Calculated properties

Within r2SCAN+rVV10, the reaction Hf(NMe2)4 → C8H23HfN4* + H* (by C-H scission; Hf(NMe2)4 = tetrakis(dimethylamido)hafnium) at a full inhibitor layer of bis(dimethylamino)dimethylsilane (bound by SiMe2(NMe2)2 → SiC4H12N* + C2H6N*; 1.3 per nm²), less one molecule per cell, on bare W(110) (1.48 nm² cell) is found to have a net Bader charge of the reacting W atom at the TS of 0.23 e, a net Bader charge of the reacting C atom at the TS of 0.11 e and a net Bader charge of the reacting H atom at the TS of -0.18 e.